When the Zn–O complex (Zn_Ga–O_P) in cubic gallium phosphide (charge -1, spin 1/2, about Cs symmetry, nucleus: Ga with 3 P at 2.38 to 2.39 Å, with the most spin) is calculated with PBEsol on HSE06 geometries (remark: this charge is never the stable one; the isotropic part lacks core polarization), the ⁶⁹Ga isotropic hyperfine coupling is 1651 MHz and the dipolar hyperfine coupling T(⁶⁹Ga) (A∥ = A_iso + 2T) is 59.1 MHz.
We ran DD-PBE0 on HSE06 geometries on the N–Ge complex (N_O–Ge_Y) in bixbyite yttrium oxide (charge +1, spin 1/2, on the Y site with 6 O at a mean 2.28 Å, about C1 symmetry, nucleus: O with 4 Y at 2.22 to 2.36 Å, 3.16 Å from the atom with the most spin) and found that its ¹⁷O Fermi contact term is -5.42 MHz, its anisotropic ¹⁷O hyperfine coupling constant b (A∥ = a + 2b) is -3.04 MHz, its oxygen-17 quadrupole coupling constant (QCC) is 0.88 MHz and its Voronoi atomic spin population ρ is 0.017 electrons.
When tetragonal MoSi2(110)/β-Si3N4(0001) coincidence interface with Co substituting for Si (areal solute density 1/0.53 nm⁻², commensurate 3:1 surface cells, θ = 29.9°, ε(Si3N4) = 3.1%, 2.8%) is calculated with GGA-PBEsol (remark: the same calculation in r2SCAN missed its lab check; an idealized interface, with no sites tried inside the Si3N4; the fracture surfaces are metastable), the Rice-Wang change in cleavage work per impurity atom (negative when embrittling), impurity left on the MoSi2 side of the cleaved interface is -0.39 eV.
When a C atom (bonded to 3 H and C; C-C 1.53 Å) of intact adsorbed ZnEt2 on fluorinated monoclinic HfO2(001) surface with 7.6 bridging F atoms per nm² (adsorption density 0.95 nm⁻²) is calculated with r2SCAN ΔSCF on r2SCAN+rVV10 geometries (remark: not checked against measurements; one of several forms of this termination; the surface is metastable, as it has a lower form), the C 1s XPS binding-energy shift relative to C bonded to 3 H and C in gaseous diethylzinc (DEZ) is -0.28 eV, the initial-state part of the C 1s shift (relative to C bonded to 3 H and C in gaseous ZnEt2) is 0.99 eV and the final-state (screening) part of the C 1s shift relative to C bonded to 3 H and C in gaseous ZnEt2 is -1.27 eV.
When a Hf atom (bonded to 6 O at 1.97 to 2.70 Å and 1 N at 2.05 Å; bonded to the added N; 1.3 Å into the orthorhombic Hf0.5Zr0.5O2 from the interface) at an O vacancy with added N (charge -1; 0.3 Å into the orthorhombic Hf0.5Zr0.5O2 from the interface) in a stack of Hf0.5Zr0.5O2 (orthorhombic, (100) orientation) on SiO2 (amorphous) is calculated with PBEsol ΔSCF on HSE06 geometries (remark: atoms' shifts narrowly missed their lab check; one small model of the interface; the alloy is an ordered stand-in; the frozen core made Hf's shifts 21% too large in test molecules), the Hf 4f core-level binding-energy shift relative to the mean line inside the defect-free orthorhombic Hf0.5Zr0.5O2 is -0.78 eV, the initial-state part of the Hf 4f shift relative to the mean line inside the orthorhombic Hf0.5Zr0.5O2 without the defect is -0.88 eV and the total minus initial-state Hf 4f binding-energy shift, both referenced to the average inside orthorhombic Hf0.5Zr0.5O2 without the defect is 0.10 eV.
We ran r2SCAN with HSE06 band edges on a W interstitial defect in Ga7AlAs8 (F-43m, cubic) (ordered alloy) (remark: a lower state may be missing; such peaks were too low in GaN) and found that its PL band maximum ħω_max for radiative capture of a VBM hole in charge state 0 is 0.68 eV.
When one H2 molecule in a-Sc2O3 (most favorable site in one cell, center to nearest glass atom 2.11 Å before insertion, shortest contact after insertion 2.06 Å for H–O) is calculated with r2SCAN on r2SCAN+rVV10 geometries (remark: not checked against measurements; a learned potential made the glass; bonds of the glass change; for the intact gas, which may also react with the glass), the dissolution energy (referenced to the free gas, negative if favorable) is 0.27 eV.
We ran GGA-PBEsol on the band of the Hf-O stretch of O bonded to Hf and In (mixed with the motion of the slab's own bonds; one mode per cell) at the reacting site after the step Hf-O-H* + InMe3 → Hf-O-InMe2* + CH4 (earlier: HfCl4 binds at O-H and loses Cl as HCl, then H2O replaces the grafted group's Cl with OH, releasing HCl (three times)) on hydroxylated (101) face of α-cristobalite SiO2 with 4.9 OH nm⁻² present as single silanols (in-plane cell area of 1.6 nm²) (remark: not checked against measurements; noisy force constants; the product may have lower forms; less sure, as it couples to atoms that were held) and found that its per-cell infrared absorption intensity for light polarized normal to the surface is 16 km/mol.
We ran r²SCAN on vacancy-mediated Cr diffusion in NbC (niobium carbide) (Fm-3m, cubic) (on the Nb sublattice, in a pair with one Nb vacancy) and found that its net Bader charge of the Cr atom in the transition state is 1.26 e, its local magnetic moment on Cr in the transition state is 1.84 μ_B, its defect relaxation volume in the saddle-point configuration is 1.1 Å^3, its shortest Cr-C interatomic distance at the saddle point is 2.01 Å and its shortest Cr-Nb interatomic distance at the saddle point is 2.61 Å.
When the H–Al complex (H_i–Al_Mg) in MgO (magnesium oxide) (Fm-3m, cubic) (charge +1, spin 1/2, about Cs symmetry, nucleus: O with 1 H at 1.97 Å and 6 Mg at 2.06 to 2.18 Å, 1.97 Å from the atom with the most spin) is calculated with HSE (remark: this charge is never the stable one), the p-projected spin magnetization within the atom's PAW sphere is 0.081 electrons.
When Nb on Bi's site in BiSbTe3 (P2/m) (an ordered alloy) is calculated with r2SCAN+rVV10, the Bader charge of the Nb atom in charge state +2 is 1.42 e, the Bader charge of the Nb atom in charge state +1 is 1.33 e, the Bader charge of the Nb atom in charge state 0 is 1.22 e and the Bader charge of the Nb atom in charge state -1 is 1.08 e.
When H_i near the interfaces of HfO2 with a SiO2 interlayer on Si(110) (0.1 Å into the Si from interface 1, the upper (110) face of Si against SiO2, bonded to 1 O at charge +1, bonded to 1 Si at charge -1, Fermi level at the VBM of Si, against H2 molecules) is calculated with r²SCAN (remark: one site in one model; its rebonding leaves an atom further out short of a bond; not checked against measurements), the ΔH_f (q = 0) is 1.07 eV.
When K on the Ti site in TiSi (titanium monosilicide) (Pnma, orthorhombic) is calculated with optB86b-vdW on r2SCAN geometries (remark: not checked against measurements), the defect formation energy of dissolved K, chemical potentials fixed by bulk K and bulk Ti is 5.70 eV.
When thermal ALD of HfSi on Si-terminated HfSi(210) (axes b < c < a) from Hf(N(CH3)2)3Cp, then Si3H8 (doses: 10 Pa for 2 s then 100 Pa for 10 s, with 5 s purges) is calculated with a mean-field microkinetic model on optB88-vdW//rev-vdW-DF2 (worse than guessing on published processes) (remark: this model missed its lab check; the model has no sink for the precursor's carbon, so any that stays limits growth; no growth of HfSi, with solid SiC favoured; that may be false, as this functional puts deposition too far uphill), the net growth per cycle of hafnium at a deposition temperature of 200 °C is 0.00 atoms/nm², the net growth per cycle of silicon at a deposition temperature of 200 °C is 0.00 atoms/nm², the net growth per cycle of hafnium at a deposition temperature of 300 °C is 0.00 atoms/nm², the net growth per cycle of silicon at a deposition temperature of 300 °C is 0.00 atoms/nm², the net growth per cycle of hafnium at a deposition temperature of 400 °C is 0.00 atoms/nm² and the net growth per cycle of silicon at a deposition temperature of 400 °C is 0.00 atoms/nm².
When the etch step (*O)Si(OH)3 + H2O(g) + H2O(g) → *OH + H2O(g) + Si(OH)4(g) (H2O breaking the last Si-O back bond, with a second H2O as the proton's relay; once the site has reacted with 2 H2O) on a-Si2N2O slab carrying 1.7 NH2, 3.4 OH and 3.4 NH per nm² of surface (initial d(Si-O) = 1.62, 1.62, 1.63, 1.63 Å at the reacting Si, 1.62 Å bond broken, cell area 1.18 nm²) is calculated with r2SCAN+rVV10 (remark: its edge-sharing tetrahedra may be unusually reactive; one patch of a glass that a learned potential made; one site of one small amorphous model; the surface is metastable, as it has a lower form), the vibrational zero-point energy of the separated products relative to that of the separated reactants is 0.01 eV.
When gallium and vanadium co-doped ZrO2, antipolar orthorhombic phase (Pbca), at 6.25% and 6.25% of cation sites, respectively (zero stress, one Zr28Ga2V2O64 special quasirandom structure (SQS)) is calculated with r2SCAN+rVV10, the average effective coordination number of O is 3.3 and the mean bond distance of O to its bonded neighbours is 2.110 Å.